First-principles data

## Ni, neutral N interstitial defect, 27-atom cell, from the pure elements
PET-OMat-S (machine-learned potential) results
ΔE_f: 0.62 eV

## MnNiP₂S₆ [C2, no. 5], neutral S vacancy (site 2 of 3), 30-atom cell, from the pure elements
rev-vdW-DF2 results
ΔE_f: 1.17 eV

## KNbO3 [Amm2], neutral O vacancy (6-fold site), 30-atom cell, from the pure elements
DFT (LDA) results
remark: doubtful: it includes the strain energy of another functional's geometry
ΔE_f: 5.62 eV

## Hf₃S₆Se₂Sn, neutral S vacancy (next to 2 Hf and 1 Sn) in a sheet, 36-atom cell, from the pure elements
PET-OMat-S (machine-learned potential) results
ΔE_f: 1.40 eV

## Hg2Zn2S3Se [P3m1], neutral Zn-on-Hg antisite (next to 1 S and 3 Se), 32-atom cell, from the pure elements
DFT-r2SCAN results
ΔE_f: -1.54 eV

## FLi, neutral Li vacancy, 54-atom cell, Li-rich
DFT-PBE results
ΔE_f: 6.61 eV

## ordered Mg₀.₅Zn₀.₅O [P3m1, no. 156], neutral O vacancy (next to 4 Mg), 32-atom cell, from the pure elements
DFT-PBEsol results
ΔE_f: 6.15 eV

## Cd4S3Se [Pmm2], neutral Cd vacancy (next to 4 S), 32-atom cell, from the pure elements
AM05 results
remark: doubtful: it includes the strain energy of another functional's geometry
ΔE_f: 3.96 eV

## As₃Cd₄Cs [R-3m, no. 166], neutral Cd vacancy (4-fold site), 32-atom cell, from the pure elements
DFT-r2SCAN results
ΔE_f: 1.32 eV

## CuAu-I Ga₀.₅Al₀.₅As, neutral Cu interstitial defect, 32-atom cell, from the pure elements
PBEsol+D3(BJ) results
remark: doubtful: it includes the strain energy of another functional's geometry
ΔE_f: 1.61 eV

## rock-salt HfN [Fm-3m, no. 225], neutral N vacancy, 32-atom cell, N-rich
DFT-r2SCAN results
remark: doubtful: it includes the strain energy of another functional's geometry
ΔE_f: 3.52 eV

## PdTaNbS6 [Cm], neutral S vacancy (site 1 of 6), 27-atom cell, from the pure elements
MACE-MPA-0 (machine-learned potential) results
remark: doubtful: it includes the strain energy of another functional's geometry
ΔE_f: 1.66 eV

## CdNiTi [P-62m, no. 189], neutral Ni vacancy (next to 3 Cd, 2 Ni and 6 Ti), 27-atom cell, from the pure elements
SevenNet-0 (machine-learned potential) results
remark: doubtful: it relaxed to a cell whose proportions differ from the given one's by over 8%
ΔE_f: 0.21 eV

## ordered PtGe₀.₅Si₀.₅ [P4mm, no. 99], neutral Ge antisite on the Pt site (next to 4 Ge and 2 Si), 32-atom cell, from the pure elements
DFT-PBEsol results
ΔE_f: 3.51 eV

## ClI₂K₃ [C2/m, no. 12], neutral O interstitial defect, under +2.4% of biaxial strain in the (11-20) plane (on the ordered crystal's own axes), 24-atom cell, from the pure elements
DFT-r2SCAN results
remark: doubtful: it includes the strain energy of another functional's geometry
ΔE_f: 0.73 eV

## PbZn [Pm-3m, no. 221], neutral Zn vacancy, 32-atom cell, Pb-rich
DFT-r2SCAN results
remark: doubtful: it includes the strain energy of another functional's geometry
ΔE_f: -0.15 eV